Calculated properties

| formula | space group | case | functional | result |
|---|---|---|---|---|
| AlAsO4 | Cmmm | - | r2SCAN | high-frequency dielectric constant ε∞ (r2SCAN) 3.70 |
| orthorhombic OsGeSi | Cmce, orthorhombic | (110) face | r2SCAN | surface energy 1.34 J/m^2 |